DFT results

According to DFT (r2SCAN), Al8La3Sr in P3m1, no. 156 has a lattice parameter a of 5.767 Å and a length of lattice vector c of 9.455 Å.
According to DFT (r2SCAN), Zn3Co2Hf3 in P31m, no. 157 has a lattice parameter a of 6.751 Å and a length of lattice vector c of 3.246 Å.
According to DFT (r2SCAN), Si substituting for O in tetragonal BaO2 in I4/mmm (1 in 16) has a lattice parameter a of 3.878 Å, a length of lattice vector c of 7.087 Å, an average distance from the dopant atom to the nearest neighboring atom of 1.654 Å and a relative variation of the volume per atom of 7.059 %.
According to DFT (r2SCAN), In2Ag3AuNi6 in P3m1, no. 156 has a lattice parameter a of 4.935 Å and a length of lattice vector c of 8.962 Å.